YZr3N4 (space group P63/mmc); PBEsol (remark: without LO-TO splitting); top zone-centre optical mode 535 cm-1
IrFe4Ti (space group F-43m); rVV10; lowest Γ-point phonon frequency excluding acoustic modes (imaginary reported as negative) 112.0 cm-1
Ga12W (space group Im-3); PBEsol; formation energy -0.03 eV atom⁻¹
K2PtF6 (potassium hexafluoroplatinate(IV)) (space group P-3m1); r2SCAN (remark: doubtful); unit-cell edge length c 4.552 Å [experiment: a = 5.76, c = 4.64 Å (trigonal)]
ordered In0.5Ga0.5Sb (space group P4/mmm), +3% [110] uniaxial strain, lateral dimensions fixed; LDA (VWN); electronic DOS in a window of about ±0.2 eV centered on the Fermi energy 0.620 states/eV per atom; mean Fermi speed 8.335 10⁵ m/s
Li4Au4Pt (space group I4/mmm); r2SCAN; electronic DOS in a window of about ±0.2 eV centered on the Fermi energy 0.231 states/eV per atom
Ca2Cu2Cr2TeS5 (space group Pm); WC; net magnetization 0.50 μB per atom
Ge6SSe3Te2 (space group P3m1); WC (remark: doubtful: it includes the strain energy of another functional's geometry); formation energy -0.24 eV atom⁻¹
Ag2SnCl6 (space group R-3), -1% biaxial strain in the (0001) plane; rev-vdW-DF2; E_strain 1.149 meV per atom; mean in-plane stress σ_∥ (positive = tensile) -0.602 GPa
Mn3CrS6 (space group R-3); PBEsol; net magnetization 0.53 μB per atom
VHfSe2Te2 (space group P3m1); MGGAC; net magnetization 0.20 μB per atom
WTiRb2N4 (space group I-4), biaxial ε_∥ = -1%, (001) plane; LAK; electron effective mass 0.60 m_0